According to transition-state theory on HSE06-D3(BJ)//r²SCAN+rVV10, the reaction Ru(tmm)(CO)3 → Ru(tmm)(CO)2* + CO (Ru(tmm)(CO)3 = tricarbonyl(trimethylenemethane)ruthenium) at a full inhibitor layer of tris(dimethylamino)(methyl)silane (bound by SiMe(NMe2)3 + H* → SiC5H15N2* + C2H7N; 0.7 per nm²) on methylated amorphous SiO2 (a model of SiOCH), with 2.8 Si-CH3 and 1.4 OH per nm² (1.45 nm² cell, gas at 10 Pa) (remark: not checked against measurements; one patch of a glass that a learned potential made; the slab may have a lower form; with estimated vibrations) has a log10 of net reaction events per site per second at 150 °C, disregarding competing reactions of -17.0, a log10 of net reaction events per site per second at 250 °C, disregarding competing reactions of -13.8 and a log10 of net reaction events per site per second at 350 °C, disregarding competing reactions of -11.7.

According to transition-state theory on rev-vdW-DF2//r²SCAN+rVV10, the reaction Zr(NMe2)4 → Zr(NMe2)3* + NMe2* (Zr(NMe2)4 = tetrakis(dimethylamido)zirconium) at a full inhibitor layer of butanethiol (bound by BuSH → C4H9* + S* + ½ H2; 2.7 per nm²) on W(110) (clean surface) (10 Pa gas pressure, 1.48 nm² cell) (remark: not checked against measurements; from a constrained structure, not a true saddle; the inhibitors move aside, over an unknown barrier; the product can fall back, so it assumes a further step that takes 1 s; the top may be a constrained point on the way into the layer; with estimated vibrations) has a log10 of net reaction events per site per second at 150 °C, disregarding competing reactions of -15.2, a log10 of net reaction events per site per second at 250 °C, disregarding competing reactions of -16.3 and a log10 of net reaction events per site per second at 350 °C, disregarding competing reactions of -16.9.

At the transition-state theory on r²SCAN+rVV10 level, the reaction HfCpCl3 → Hf(C5H5)Cl2* + Cl* (HfCpCl3 = trichloro(cyclopentadienyl)hafnium) at a full inhibitor layer of (dimethylamino)trimethylsilane (bound by SiMe3(NMe2) → SiC5H14N* + ½ H2; 1.9 per nm²), less one molecule per cell, on Ru(0001) (clean surface) (10 Pa gas pressure, 1.57 nm² cell) (remark: not checked against measurements; an unconfirmed saddle; the product can fall back, so it assumes a further step that takes 1 s; with estimated vibrations) shows a log10 of net reaction events per site per second at 150 °C, disregarding competing reactions of 0.5, a log10 of net reaction events per site per second at 250 °C, disregarding competing reactions of 0.5 and a log10 of net reaction events per site per second at 350 °C, disregarding competing reactions of 0.6.

At the transition-state theory on ωB97M-V//r²SCAN+rVV10 level, the reaction APTES → Si(OEt)2(C3H8N)* + OEt* (with further changes of bonds; APTES = (3-aminopropyl)triethoxysilane) on amorphous HfO2 film surface with an areal OH density of 6.7/nm² (10 Pa gas pressure, 1.19 nm² cell) (remark: r2SCAN+rVV10 missed its lab check on sticking probabilities; a lower path may exist; one patch of a glass that a learned potential made; other bonds change too; the product can fall back, so it assumes a further step that takes 1 s) shows a log10 of net reaction events per site per second at 150 °C, disregarding competing reactions of 1.1, a log10 of net reaction events per site per second at 250 °C, disregarding competing reactions of 2.9, a log10 of net reaction events per site per second at 350 °C, disregarding competing reactions of 2.9 and a log10 of net reaction events per site per second at 450 °C, disregarding competing reactions of 0.4.

According to transition-state theory on r²SCAN+rVV10, the reaction O-[C4H12NSi]* + Mo(NMe2)4 → O-Mo(NMe2)3* + [C4H12NSi]NMe2 (Mo(NMe2)4 = tetrakis(dimethylamido)molybdenum) at a full inhibitor layer of bis(dimethylamino)dimethylsilane (bound by SiMe2(NMe2)2 + H* → SiC4H12N* + C2H7N; 1.8 per nm²) on amorphous Al2O3 film surface with an areal OH density of 7.2/nm² (10 Pa gas pressure, 1.11 nm² cell) (remark: not checked against measurements; an unconfirmed saddle; its electronic state is in doubt; one patch of a glass that a learned potential made; the slab has a lower form; with estimated vibrations) has a log10 of net reaction events per site per second at 150 °C, disregarding competing reactions of -29.5, a log10 of net reaction events per site per second at 250 °C, disregarding competing reactions of -24.9 and a log10 of net reaction events per site per second at 350 °C, disregarding competing reactions of -21.7.

According to transition-state theory on rev-vdW-DF2//r²SCAN+rVV10, the reaction EtOH → OEt* + H* (by O-H scission, opening one of the surface's Si-N bonds; EtOH = ethanol) on amorphous Si3N4 with surface densities of 4.3 NH2 and 4.3 NH per nm² (10 Pa gas pressure, 1.16 nm² cell) (remark: this method missed its lab check on sticking probabilities; its edge-sharing tetrahedra may be unusually reactive; one patch of a glass that a learned potential made; the product can fall back, so it assumes a further step that takes 1 s; the slab has a lower form) has a log10 of net reaction events per site per second at 150 °C, disregarding competing reactions of -5.9, a log10 of net reaction events per site per second at 250 °C, disregarding competing reactions of -5.0, a log10 of net reaction events per site per second at 350 °C, disregarding competing reactions of -5.9 and a log10 of net reaction events per site per second at 450 °C, disregarding competing reactions of -6.8.

At the transition-state theory on optB88-vdW//r²SCAN+rVV10 level, the reaction HfCp(NMe2)3 → C11H22HfN3* + H* (by C-H scission; HfCp(NMe2)3 = (cyclopentadienyl)tris(dimethylamido)hafnium) at a full inhibitor layer of benzenethiol (bound by PhSH → C6H5S* + ½ H2; 5.4 per nm²), less one molecule per cell, on Cu(111) (clean surface) (10 Pa gas pressure, 1.48 nm² cell) (remark: not checked against measurements; a higher saddle may lie on the way; a product has no bond to the surface, and might desorb; a surface atom is drawn up, over an unknown barrier; an unconfirmed saddle; with estimated vibrations) shows a log10 of net reaction events per site per second at 150 °C, disregarding competing reactions of -24.2, a log10 of net reaction events per site per second at 250 °C, disregarding competing reactions of -20.1 and a log10 of net reaction events per site per second at 350 °C, disregarding competing reactions of -17.3.